Calculated properties

Task: estimate the DD-PBE0 on HSE06 geometries result for B on Ga's site next to B on Ga's site in wurtzite GaN (P63mc) (charge +1, spin 1/2, about C1 symmetry, nucleus: Ga with 4 N at 1.93 to 1.99 Å, 4.36 Å from the atom with the most spin) (remark: the isotropic part lacks core polarization).
Answer: isotropic hyperfine parameter a(⁶⁹Ga) 37.8 MHz and dipolar hyperfine coupling T(⁶⁹Ga) (A∥ = A<sub>iso</sub> + 2T) 7.85 MHz